First-principles data

compound & theory & specific interface energy γ$_i$ [J m⁻²] \\
\hline
Ta5Si3 on diamond(110) & r²SCAN & 4.06 \\
Ni$_3$Al–GaN(0001) interface & r²SCAN & 1.60 \\
La$_3$In–Cd$_2$SeTe(001) interface & r²SCAN & -2.62 \\
TiSi$_2$–O-terminated diamond(111) interface & r²SCAN & -3.93 \\
PtSi on 6H-SiC(0001) & r²SCAN & 1.29 \\
VRh3 on diamond(111) & r²SCAN & 3.37 \\
La$_2$Ni$_3$–H-terminated diamond(001) interface & r²SCAN & 1.10 \\
YPt$_3$–ZnO(10$\bar{1}$0) interface & r²SCAN & -0.06 \\
PdGa$_5$–3C-SiC(001) interface & r²SCAN & 0.95 \\
LaRu$_2$–In$_2$AsP(110) interface & r²SCAN & -1.12 \\
MoNi$_3$–AlGaAs$_2$(110) interface & r²SCAN & 0.85 \\
LuSi–4H-SiC(0001) interface & r²SCAN & 2.04 \\